the reaction CoCp(CO)2(g) + 4 SiH2I2(g) → CoSi2(s) + CpH(g) + 2 SiI4(g) + 2 CO(g) + 7/2 H2(g) was studied in ωB97M(2) with measured sublimation enthalpies and rev-vdW-DF2's formation energy of the solid (remark: the same calculation in ωB97M-V missed its lab check), where its reaction enthalpy at 298 K equals 1.23 eV.
Within ωB97M-V with measured sublimation enthalpies and rev-vdW-DF2's formation energy of the solid, the reaction NbI5(g) + 2 SiHCl3(g) + 9/2 H2(g) → NbSi2(s) + 6 HCl(g) + 5 HI(g) (remark: this method missed its lab check) is found to have a reaction enthalpy at 298 K of 4.51 eV.
Within ωB97M-V with measured sublimation enthalpies, the reaction MoO2F2(g) + 1/2 chd(g) → Mo(s) + 1/3 C6H6(g) + CO2(g) + 2 HF(g) (chd: 1,3-cyclohexadiene) (remark: this method missed its lab check) is found to have a reaction enthalpy at 298 K of -0.45 eV.
the reaction Ir(MeCp)(cod)(g) + 28 H2O(g) → Ir(s) + 14 CO2(g) + 75/2 H2(g) (cod: 1,5-cyclooctadiene) was studied in CCSD(T) with measured sublimation enthalpies, where its reaction enthalpy at 298 K equals 12.30 eV.
Within ωB97M(2) with measured sublimation enthalpies and rev-vdW-DF2's formation energy of the solid, the reaction TiCpCl3(g) + 12 Al(CH3)2Cl(g) → Al3Ti(s) + 6 Al(CH3)Cl2(g) + 3 AlCl(g) + 5/2 C2H2(g) + 18 CH3(g) (remark: the same calculation in ωB97M-V missed its lab check) is found to have a reaction enthalpy at 298 K of 41.46 eV.
the reaction WBr5(g) + 2 SiH3N(CH3)2(g) → WSi2(s) + 2 HN(CH3)2(g) + 5/2 Br2(g) + 2 H2(g) was studied in ωB97M(2) with measured sublimation enthalpies and rev-vdW-DF2's formation energy of the solid (remark: the same calculation in ωB97M-V missed its lab check), where its reaction enthalpy at 298 K equals 2.79 eV.
the reaction 7/2 [AlH(CH3)2]2(g) + 1/3 [CuCl]3(g) → CuAl2(s) + 4 Al(CH3)3(g) + Al(CH3)2Cl(g) + 7/2 H2(g) was studied in ωB97M-V with measured sublimation enthalpies and rev-vdW-DF2's formation energy of the solid (remark: this method missed its lab check), where its reaction enthalpy at 298 K equals 0.43 eV.
Within ωB97M-V with measured sublimation enthalpies and rev-vdW-DF2's formation energy of the solid, the reaction Ni(CH2CHCH2)Cp(g) + 2 SiH3CH3(g) → NiSi2(s) + 5 C2H2(g) + 6 H2(g) (remark: this method missed its lab check) is found to have a reaction enthalpy at 298 K of 9.12 eV.
the reaction 2 NiCp2(g) + 2 SiHCl3(g) + 2 H2(g) → Ni2Si(s) + SiCl4(g) + 4 CpH(g) + 2 HCl(g) was studied in CCSD(T) with measured sublimation enthalpies and rev-vdW-DF2's formation energy of the solid, where its reaction enthalpy at 298 K equals -0.51 eV.
Within CCSD(T) with measured sublimation enthalpies and rev-vdW-DF2's formation energy of the solid, the reaction Ni(CH2CHCH2)Cp(g) + SiH3N(CH3)2(g) → NiSi(s) + 8/5 CpH(g) + CH3NCH2(g) + 11/5 H2(g) is found to have a reaction enthalpy at 298 K of 0.23 eV.
the reaction RuCp2(g) + 10 HCOOH(g) → Ru(s) + 20 CO(g) + 15 H2(g) was studied in ωB97M(2) with measured sublimation enthalpies (remark: the same calculation in ωB97M-V missed its lab check), where its reaction enthalpy at 298 K equals 14.64 eV.
Within ωB97M(2) with measured sublimation enthalpies and rev-vdW-DF2's formation energy of the solid, the reaction Ru(chd)(CO)3(g) + 3 [Al(N(CH3)2)3]2(g) → RuAl6(s) + chd(g) + 9 HN(CH3)2(g) + 9 CH3NCH2(g) + 3 CO(g) (chd: 1,3-cyclohexadiene) (remark: the same calculation in ωB97M-V missed its lab check) is found to have a reaction enthalpy at 298 K of 21.83 eV.
the reaction 3 MoO2Br2(g) + 5 Si2Cl6(g) + 15 H2(g) → Mo3Si(s) + 3 SiBr2(g) + 6 SiO(g) + 30 HCl(g) was studied in CCSD(T) with measured sublimation enthalpies and rev-vdW-DF2's formation energy of the solid, where its reaction enthalpy at 298 K equals 27.51 eV.
the reaction MoH2Cp2(g) + 2/3 Si3H8(g) → MoSi2(s) + CpH(g) + 5/2 C2H2(g) + 19/6 H2(g) was studied in ωB97M-V with measured sublimation enthalpies and rev-vdW-DF2's formation energy of the solid (remark: this method missed its lab check), where its reaction enthalpy at 298 K equals 2.45 eV.
the reaction Rh(acac)(CO)2(g) + 3/2 N2H4(g) → Rh(s) + 3 HCN(g) + 4 CO(g) + 5 H2(g) (acac: acetylacetonate) was studied in ωB97M(2) with measured sublimation enthalpies (remark: the same calculation in ωB97M-V missed its lab check), where its reaction enthalpy at 298 K equals 5.09 eV.
the reaction 3 Ir(acac)3(g) + 5/2 Si2H6(g) → Ir3Si5(s) + 9/2 CH3CHCH2(g) + 9 CH2CO(g) + 9/2 C2H4(g) + 9/2 CO2(g) + 15/2 H2(g) (acac: acetylacetonate) was studied in ωB97M(2) with measured sublimation enthalpies and rev-vdW-DF2's formation energy of the solid (remark: the same calculation in ωB97M-V missed its lab check), where its reaction enthalpy at 298 K equals 9.18 eV.
Within ωB97M-V with measured sublimation enthalpies and rev-vdW-DF2's formation energy of the solid, the reaction RhH(PF3)4(g) + 2 SiH3Cl(g) → RhSi(s) + 4 PF3(g) + SiCl2(g) + 7/2 H2(g) (remark: this method missed its lab check) is found to have a reaction enthalpy at 298 K of 1.11 eV.
Within ωB97M-V with measured sublimation enthalpies and rev-vdW-DF2's formation energy of the solid, the reaction 8 Al(CH3CH(CH2)CH3)3(g) + Ta(CH3)3Cl2(g) → Al3Ta(s) + 3 Al(CH3CH(CH2)CH3)2(CH3)(g) + 2 Al(CH3CH(CH2)CH3)2Cl(g) + 14 CH3C(CH2)CH3(g) + 7 H2(g) (remark: this method missed its lab check) is found to have a reaction enthalpy at 298 K of 6.64 eV.
Within CCSD(T) with measured sublimation enthalpies and rev-vdW-DF2's formation energy of the solid, the gas-to-solid reaction forming one IrAl(s) from IrF₆(g) and 8 Al(CH₃)₂Cl(g), with 4 Al(CH₃)Cl₂(g), 3 Al(CH₃)F₂(g) and 9 CH₃(g) as by-products is found to have a reaction enthalpy at 298 K of -2.31 eV.
the reaction 3 Ir(acac)(CO)2(g) + SiHCl3(g) + H2(g) → Ir3Si(s) + 3 CH3C(O)CHCCH2(g) + 3/2 CO2(g) + 9/2 CO(g) + 3 HCl(g) + 3/2 H2O(g) (acac: acetylacetonate) was studied in ωB97M-V with measured sublimation enthalpies and rev-vdW-DF2's formation energy of the solid (remark: this method missed its lab check), where its reaction enthalpy at 298 K equals 6.81 eV.